When Li2TlI2Cl (space group I-42m) is calculated with MACE-MPA-0 (machine-learned potential), the volume is 32.2 Å³ per atom.